the study of doping limits (r²SCAN, against HSE06's band edges) predicts that Al$_{4}$SiC$_{4}$ in P6$_{3}$mc has an n-type doping limit (E$_{CBM}$ − E$_{F}$) of 0.80 eV and a p-type pinning energy relative to the VBM of 1.20 eV.
DD-r²SCANH with spin-orbit coupling predicts that Mg2HgCdS4 in I-4 has a calculated band gap of 3.4 eV.
r²SCAN+rVV10 gives Lu6WO12 in R-3 a net magnetization of 0.0 μB/atom.
r2SCAN gives BaPbSi2O6 in P21 a bulk modulus B of 41 GPa.